DFT results

Compound; Symmetry; System; Functional; Remark; Surface energy [J/m2]
Hg₃SSe₂(100) surface; Cmc2₁, No. 36; d_slab = 19.2 Å; rev-vdW-DF2; doubtful: it includes the strain energy of another functional's geometry; 0.25